First-principles data

Formula & Symmetry & Case & Method & Remark & Conduction-band effective mass [m_e] & expt. \\
\hline
Ti$_2$PbBaO$_6$ & P4/mmm & same cell size and shape as SrPbTi$_2$O$_6$ & GGA-PBE & doubtful & 0.65 & - \\
ordered Hf$_{0.75}$Zr$_{0.25}$O$_2$ & P$\bar{4}$m2 & - & DFT-LDA & - & 0.83 & - \\
Si$_8$CGe$_7$ & C2 & +1.5% biaxial strain in (001), no Poisson relaxation & GFN1-xTB (tight binding) & doubtful & 0.21 & - \\
GeTi$_3$O$_8$ & R3m & biaxially strained by +1.2% in the (0001) plane & GFN1-xTB (tight binding) & doubtful & 2.19 & - \\
Al$_2$BiLaO$_6$ & I$\bar{4}$2m & - & r²SCAN & - & 0.31 & - \\
ordered NaTa$_{0.5}$Nb$_{0.5}$O$_3$ & R$\bar{3}$ & - & DFT-LDA & doubtful & 0.46 & - \\
Ba$_8$As$_4$OH$_2$ & I4/mmm & - & r²SCAN & - & 0.29 & - \\
aluminium nitride & - & under 3 GPa & r2SCAN+D4 & - & 0.32 & - \\
Ca$_2$H$_2$ClBr & P4mm & - & PBE+D3(BJ) & - & 0.68 & - \\
Sr2ZrHfO6 & P4mm & - & GGA-PBEsol & - & 0.57 & - \\
AlGaInN$_3$ & P3m1 & biaxially strained by -1.5% in the (0001) plane & GGA-PBE & - & 0.13 & - \\
ScNaTe$_2$ & I4/mcm & same cell size and shape as NaAlTe$_2$ & GGA-PBEsol & doubtful & 0.98 & - \\
ScGe2NbO6 & Amm2 & - & r²SCAN & doubtful & 1.12 & - \\
YScGaN3 & P3m1 & - & r2SCAN+D3(BJ) & - & 0.38 & - \\
Cd$_3$F$_2$Br$_4$ & I4/mmm & - & r²SCAN & - & 0.29 & - \\
NbWReS6 & - & sheet, +1.2% biaxial strain in its plane & GGA-PBE & - & 1.17 & - \\
Hf2SnSiO8 & Imm2 & - & GGA-PBEsol & - & 0.38 & - \\
lead(II) metasilicate & Pm$\bar{3}$m & biaxially strained by -1.6% in the (111) plane & GGA-PBE & - & 0.30 & - \\
bismuth sesquioxide & P$\bar{3}$m1 & - & DFT-LDA & - & 0.27 & - \\
ordered PbHf$_{0.5}$Zr$_{0.5}$O$_3$ & Fm$\bar{3}$m & - & GGA-PBE & - & 0.28 & - \\
ordered LuTa$_{0.5}$Nb$_{0.5}$O$_4$ & Immm & +2.4% strain applied along the [001] axis & r²SCAN & doubtful & 1.08 & - \\
Sb2Se3 & Pnma & +1% uniaxial strain along [010] & DFT-LDA & doubtful & 0.15 & unstrained Sb2Se3 (Pnma): electron mass = 2.2 m_e \\
Ga3AlN4 & P3m1 & +1% biaxial strain in the (0001) plane & GGA-PBE & - & 0.18 & - \\
ordered AlAs$_{0.5}$Sb$_{0.5}$ & P$\bar{4}$m2 & uniaxially strained by -3% along [100], zero transverse strain & r²SCAN & - & 0.21 & - \\
InSc$_6$N$_7$ & Immm & -1.5% strain applied along the [010] axis & GGA-PBE & - & 0.27 & - \\
Al6PAs2Sb3 & P3m1 & +1.5% biaxial strain in the (0001) plane & GGA-PBEsol & - & 0.22 & - \\
GeSi$_2$ & I$\bar{4}$m2 & -2% strain applied along the [001] axis & GFN1-xTB (tight binding) & doubtful: the gap is so narrow that the bands may be inverted & 0.39 & - \\
gallium monophosphide & - & - & GGA-PBE & - & 0.10 & electron mass = 0.25 m_e (n-type, cyclotron mass, B along [100], pulsed-field cyclotron resonance) \\
SiO2 & Fd-3m & -1.2% uniaxial strain along [001] & PBE+D3(BJ) & - & 1.14 & SiO2 (amorphous): electron mass = 0.5 m_e (film, tunnelling effective mass, thermally grown thin oxide, Fowler-Nordheim tunnelling) \\
ordered Zr$_{0.25}$Ti$_{0.75}$O$_2$ & C222 & biaxially strained by -2.4% in the (100) plane & GGA-PBEsol & - & 0.61 & - \\
Si$_2$GeO$_6$ & C2 & - & revPBE+D3(BJ) & - & 0.56 & - \\
SnCdMg$_2$O$_4$ & Pm & - & rev-vdW-DF2 & - & 0.64 & - \\